Computed values

r2SCAN+rVV10 gives AlAs2GaIn2N2 (P2) (remark: doubtful: it includes the strain energy of another functional's geometry) an enthalpy of mixing ΔH_mix from the Cmm2 end members In3GaN2As2 and Al3GaN2As2 of 0.478 meV/atom.